First-principles data

* ZrPtGe (space group Pnma, no. 62), r2SCAN-optimized geometry with lattice parameters b < a < c: r2SCAN + spin-orbit coupling + Boltzmann transport with a constant relaxation time (remark: the same calculation in r2SCAN missed its lab check on Hall coefficients for a constant mean free path; its Fermi surface is small, so slight doping could change this greatly) low-field ordinary Hall constant at 295 K for a field applied along the a direction (positive if hole-like) -202 ×10⁻¹⁰ m³/C, ordinary low-field Hall coefficient RH for B ∥ b at 295 K (negative for electrons) 73.3 ×10⁻¹⁰ m³/C, low-field ordinary RH (295 K, H ∥ c) 177 ×10⁻¹⁰ m³/C, direction-averaged initial slope dρ_H/dB of the ordinary Hall resistivity at 295 K (negative if electron-like) 16.0 ×10⁻¹⁰ m³/C
* hexagonal close-packed Na, DFT-r2SCAN optimised crystal structure: HSE06 + Boltzmann transport with a constant relaxation time (remark: the same calculation in r2SCAN missed its lab check on Hall coefficients for a constant mean free path) low-field ordinary Hall constant at 295 K for a field applied along the a direction (positive if hole-like) -2.35 ×10⁻¹⁰ m³/C, low-field ordinary RH (295 K, H ∥ c) -2.36 ×10⁻¹⁰ m³/C, direction-averaged initial slope dρ_H/dB of the ordinary Hall resistivity at 295 K (negative if electron-like) -2.35 ×10⁻¹⁰ m³/C
* SrPdAs (space group P63/mmc, no. 194), DFT-r2SCAN optimised crystal structure: r2SCAN + spin-orbit coupling + Boltzmann transport with a constant mean free path (remark: the same calculation in r2SCAN missed its lab check; so anisotropic that a polycrystal's value can lie far from the mean) low-field ordinary Hall constant at 295 K for a field applied along the a direction (positive if hole-like) 9.09 ×10⁻¹⁰ m³/C, low-field ordinary RH (295 K, H ∥ c) 4.87 ×10⁻¹⁰ m³/C, direction-averaged initial slope dρ_H/dB of the ordinary Hall resistivity at 295 K (negative if electron-like) 7.68 ×10⁻¹⁰ m³/C
* ZrPdSb (space group Pnma, no. 62), r2SCAN-optimized geometry with lattice parameters b < a < c: r2SCAN + Boltzmann transport with a constant relaxation time (remark: this method missed its lab check on Hall coefficients for a constant mean free path) low-field ordinary Hall constant at 295 K for a field applied along the a direction (positive if hole-like) 11.1 ×10⁻¹⁰ m³/C, ordinary low-field Hall coefficient RH for B ∥ b at 295 K (negative for electrons) 3.19 ×10⁻¹⁰ m³/C, low-field ordinary RH (295 K, H ∥ c) 8.06 ×10⁻¹⁰ m³/C, direction-averaged initial slope dρ_H/dB of the ordinary Hall resistivity at 295 K (negative if electron-like) 7.46 ×10⁻¹⁰ m³/C
* LiCaGe2 (space group Pnma, no. 62), r2SCAN-optimized geometry with lattice parameters b < a < c: r2SCAN + Boltzmann transport with a constant mean free path (remark: this method missed its lab check; so anisotropic that a polycrystal's value can lie far from the mean) low-field ordinary Hall constant at 295 K for a field applied along the a direction (positive if hole-like) 4.52 ×10⁻¹⁰ m³/C, ordinary low-field Hall coefficient RH for B ∥ b at 295 K (negative for electrons) 10.8 ×10⁻¹⁰ m³/C, low-field ordinary RH (295 K, H ∥ c) 6.81 ×10⁻¹⁰ m³/C, direction-averaged initial slope dρ_H/dB of the ordinary Hall resistivity at 295 K (negative if electron-like) 7.39 ×10⁻¹⁰ m³/C
* BaPb3 (space group R-3m, no. 166), DFT-r2SCAN optimised crystal structure: LAK + Boltzmann transport with a constant mean free path (remark: the same calculation in r2SCAN missed its lab check; so anisotropic that a polycrystal's value can lie far from the mean) low-field ordinary Hall constant at 295 K for a field applied along the a direction (positive if hole-like) 3.98 ×10⁻¹⁰ m³/C, low-field ordinary RH (295 K, H ∥ c) 6.70 ×10⁻¹⁰ m³/C, direction-averaged initial slope dρ_H/dB of the ordinary Hall resistivity at 295 K (negative if electron-like) 4.89 ×10⁻¹⁰ m³/C
* ScAlGe (space group Cmcm, no. 63), lattice constants a < c < b: r2SCAN + Boltzmann transport with electron-phonon scattering (remark: this method missed its lab check on Hall coefficients for a constant mean free path) low-field ordinary Hall constant at 295 K for a field applied along the a direction (positive if hole-like) -1.28 ×10⁻¹⁰ m³/C, ordinary low-field Hall coefficient RH for B ∥ b at 295 K (negative for electrons) -3.76 ×10⁻¹⁰ m³/C, low-field ordinary RH (295 K, H ∥ c) 5.15 ×10⁻¹⁰ m³/C, direction-averaged initial slope dρ_H/dB of the ordinary Hall resistivity at 295 K (negative if electron-like) 0.033 ×10⁻¹⁰ m³/C
* V3CP (space group Cmcm, no. 63), DFT-r2SCAN optimised structure, a0 < c0 < b0: HSE06 + Boltzmann transport with a constant relaxation time (remark: the same calculation in r2SCAN missed its lab check on Hall coefficients for a constant mean free path; so anisotropic that a polycrystal's value can lie far from the mean) low-field ordinary Hall constant at 295 K for a field applied along the a direction (positive if hole-like) -4.52 ×10⁻¹⁰ m³/C, ordinary low-field Hall coefficient RH for B ∥ b at 295 K (negative for electrons) -1.72 ×10⁻¹⁰ m³/C, low-field ordinary RH (295 K, H ∥ c) -1.60 ×10⁻¹⁰ m³/C, direction-averaged initial slope dρ_H/dB of the ordinary Hall resistivity at 295 K (negative if electron-like) -2.61 ×10⁻¹⁰ m³/C